formula	symmetry	case	functional	remark	result
Tl6Mg5PdO16	P2/m	-	r²SCANh	-	heat of formation -1.51 eV atom⁻¹
HfAsTe	Immm	-	r²SCAN+rVV10	-	heat of formation -0.93 eV atom⁻¹
K2Cu2TiTe4	P4_2/mcm	(001) surface plane	DFT-r2SCAN	-	surface energy σ 0.25 J/m^2
V3AlBi	P2_1/m	-	r²SCAN+rVV10	-	cell volume per atom 18.6 Å^3/atom
MoIrAl3	Fm-3m	-	DFT-r2SCAN	-	calculated density 8.30 g cm⁻³; formation energy with respect to competing phases 135 meV per atom; cohesive energy per atom 5.23 eV atom⁻¹; DOS at the Fermi level 0.40 per eV per atom
MnPdBe	P4/mmm	-	DFT-r2SCAN	-	cell volume per atom 12.3 Å^3/atom
Lu6CdSnO12	R3	-	DFT-r2SCAN	-	calculated density 9.15 g cm⁻³; formation energy with respect to competing phases 45 meV per atom; cohesive energy per atom 6.48 eV atom⁻¹
Ta7MnC8	Fm-3m	j: 1.05, double counting: fixed, bands: r2scan, kelvin: 600	r²SCAN+DMFT at 600 K with J = 1.05 eV and a fixed double counting, paramagnetic	-	DMFT spectral gap in the paramagnetic state 0.0 eV; DMFT long-time local moment along one axis in the paramagnetic state, maximum over sites 3.58 μB; largest instantaneous local magnetic moment along one axis from DMFT 3.79 μB
KSrNbMoO6	Fddd	double counting: following, bands: pbesol, kelvin: 600	PBEsol+DMFT at 600 K, paramagnetic	-	DMFT spectral gap in the paramagnetic state 0.0 eV; DFT+DMFT mass enhancement factor 1.90; DMFT Sommerfeld coefficient per mole of formula units 26.3 mJ/(mol K²); DMFT long-time local moment along one axis in the paramagnetic state, maximum over sites 0.78 μB; largest instantaneous local magnetic moment along one axis from DMFT 1.81 μB
Ca5Ti3Se11	P1	spin-restricted	DFT-r2SCAN	-	cell volume per atom 25.9 Å^3/atom
Cs4(OCN)Cl3	I4mm	-	DFT-r2SCAN	-	calculated density 3.67 g cm⁻³; formation energy with respect to competing phases 40 meV per atom; cohesive energy per atom 3.94 eV atom⁻¹
Hf2TiO5	P21/c	-	r²SCAN+U	-	maximum local magnetic moment 1.12 μB; magnetization 0.00 T
RuSb2O6	P4_2/mnm	-	DFT-r2SCAN	-	maximum local magnetic moment 0.14 μB; magnetization 0.02 T; spin polarization ratio at the Fermi energy (absolute value) 86 %; energy gain of the FM state over the most stable alternative spin configuration 7 meV per magnetic atom
NiNb3S6	P6_322	(0001) surface plane	DFT-r2SCAN	-	work function Φ 4.96 eV
CrSi2O2N3	Imm2	-	r²SCAN+rVV10	-	calculated density 3.19 g cm⁻³; cohesive energy per atom 5.71 eV atom⁻¹
Co3Ga4	P4/mmm	(201) surface plane	DFT-r2SCAN	-	surface energy σ 1.52 J/m^2
ZnGaPO	P2_1	spin-restricted	r²SCAN+rVV10	-	cell volume per atom 16.0 Å^3/atom
MoMnSb2	P3m1	-	r²SCAN+rVV10	the magnetic order is undecided	net magnetization 0.93 Bohr magnetons per atom
Fe7Al8	C222_1	-	DFT-PBEsol	-	calculated density 5.25 g cm⁻³; formation energy with respect to competing phases 85 meV per atom; DOS at the Fermi level 0.79 per eV per atom
Ag4ZnS3	R-3m	-	r²SCAN+rVV10	-	calculated density 6.64 g cm⁻³; formation energy with respect to competing phases 211 meV per atom; cohesive energy per atom 3.06 eV atom⁻¹; DOS at the Fermi level 0.08 per eV per atom
VTeF	P4_2/mmc	-	r²SCAN+rVV10	-	cell volume per atom 19.8 Å^3/atom
RhMo2Te4	P6_3/mmc	-	r²SCAN+rVV10	-	heat of formation -0.06 eV atom⁻¹
LaRhB	Cmmm	-	DFT-r2SCAN	-	calculated density 7.69 g cm⁻³; formation energy with respect to competing phases 89 meV per atom; cohesive energy per atom 5.85 eV atom⁻¹; DOS at the Fermi level 0.23 per eV per atom
SrSnN2	R-3m	-	DFT-r2SCAN	-	E_rel (chalcopyrite) -80 meV per atom
KSbO2	C2/c	light: 405, lifetime: 1, gap: HSE06, bands: semilocal	a photovoltaic cell's simulation (drift-diffusion, with HSE06's gap and AMSET on r²SCAN's bands)	-	power conversion efficiency under 405 nm laser illumination 23.2 %; V_oc under 405 nm laser irradiation 2.20 V; J_sc/P_in (405 nm laser) 205 mA/W; fill factor (FF) under a 405 nm laser 51 %
ordered Sn0.875Ge0.125O2	Immm	-	DFT-r2SCAN	-	net magnetization 0.00 Bohr magnetons per atom
MgTaO3	P-1	spin-restricted	DFT-r2SCAN	-	cell volume per atom 11.1 Å^3/atom
Co4Pd	R-3m	double counting: fixed, bands: pbesol, kelvin: 600	PBEsol+DMFT at 600 K with a fixed double counting, paramagnetic	-	DMFT spectral gap in the paramagnetic state 0.0 eV; DFT+DMFT mass enhancement factor 2.44; DMFT Sommerfeld coefficient per mole of formula units 77.4 mJ/(mol K²); DMFT long-time local moment along one axis in the paramagnetic state, maximum over sites 1.05 μB; largest instantaneous local magnetic moment along one axis from DMFT 1.71 μB
Sr3GaO2	C2/m	-	DFT-r2SCAN	the magnetic order is undecided	maximum local magnetic moment 0.03 μB; magnetization 0.01 T; spin polarization ratio at the Fermi energy (absolute value) 12 %
MgCdZnO3	P3m1	-	DFT-r2SCAN	-	net magnetization 0.01 Bohr magnetons per atom
In6B	Cm	-	DFT-r2SCAN	-	computed band gap E_g 0.00 eV
OsNbO4	P2_12_12	-	DFT-r2SCAN	-	net magnetization 0.00 Bohr magnetons per atom